DFT results

Crystal	Case	Functional	Remark	Upper-limit estimate of log10(k$_∞$ / s⁻¹) at T = 200 °C	Upper-limit estimate of log10(k$_∞$ / s⁻¹) at T = 300 °C	Upper-limit estimate of log10(k$_∞$ / s⁻¹) at T = 400 °C
the gas-phase reaction GeMe2(NMe2)2 → GeMe(NMe2)2 + Me	-	a collision-limit estimate on ωB97M-V//PBE0-D3(BJ)	not checked against measurements	-16.9	-10.7	-6.3
gas-phase reaction Sr(dmp)2 → Sr(dmp) + dmp	dmp: 3-dimethylaminopropyl	a collision-limit estimate on ωB97M-V//PBE0-D3(BJ)	not checked against measurements	-7.6	-2.6	0.9
the gas-phase reaction HfEtCl3 → HfCl3 + Et	-	a collision-limit estimate on ωB97M-V//PBE0-D3(BJ)	not checked against measurements	-14.5	-8.6	-4.6
the gas-phase reaction Si(nPr)Cl3 → SiCl3 + nPr	-	a collision-limit estimate on CCSD(T)//PBE0-D3(BJ)	not checked against measurements	-22.2	-14.7	-9.5
the gas-phase reaction Os(CO)5 → Os(CO)4 + CO	-	a collision-limit estimate on ωB97M(2)//PBE0-D3(BJ)	not checked against measurements	-1.5	1.9	4.3
gas-phase reaction Ru(PhEt)(dmbd) → Ru(dmbd) + PhEt	PhEt: ethylbenzene, dmbd: 2,3-dimethylbutadiene	a collision-limit estimate on ωB97M(2)//PBE0-D3(BJ)	not checked against measurements; far from the other functionals	-19.2	-12.3	-7.4
gas-phase reaction GaCl2(dmae) → GaCl2 + dmae	dmae: 2-dimethylaminoethoxo	a collision-limit estimate on ωB97M-V//PBE0-D3(BJ)	not checked against measurements; unsure, as CCSD(T) disagrees	-30.4	-21.5	-15.2
the gas-phase reaction InF3(SMe2) → InF3 + Me2S	-	a collision-limit estimate on r2SCAN-D4//PBE0-D3(BJ)	not checked against measurements	2.9	5.4	7.2
gas-phase reaction YCl2(NCO) → YCl2 + NCO	-	a collision-limit estimate on r2SCAN-D4//PBE0-D3(BJ)	not checked against measurements	-37.5	-27.7	-20.9
gas-phase reaction MoO2Cl2(NH3) → MoO2Cl2 + NH3	-	a collision-limit estimate on r2SCAN-D4//PBE0-D3(BJ)	not checked against measurements	10.1	11.4	12.2
gas-phase reaction WEtCl5 → WCl5 + Et	-	a collision-limit estimate on PBE0-D3(BJ)	not checked against measurements; spin-orbit coupling is treated only roughly	9.6	11.3	12.4
the gas-phase reaction RhCp(CO)(NCMe) → RhCp(CO) + MeCN	NCMe: acetonitrile	a collision-limit estimate on CCSD(T)//PBE0-D3(BJ)	not checked against measurements; a ground state's spin is unsure	2.5	5.2	7.0
gas-phase reaction TiCl3(NHiPr) → TiCl3 + NHiPr	-	a collision-limit estimate on CCSD(T)//PBE0-D3(BJ)	not checked against measurements	-17.8	-11.2	-6.6
gas-phase reaction MgCp(vinyl) → MgCp + vinyl	-	a collision-limit estimate on ωB97M(2)//PBE0-D3(BJ)	not checked against measurements	-15.2	-9.5	-5.4
the gas-phase reaction GaF3(NH3) → GaF3 + NH3	-	a collision-limit estimate on PBE0-D3(BJ)	not checked against measurements	0.3	3.2	5.3
gas-phase reaction Si(tBu)Cl3 → SiCl3 + tBu	-	a collision-limit estimate on CCSD(T)//PBE0-D3(BJ)	not checked against measurements	-19.4	-12.4	-7.5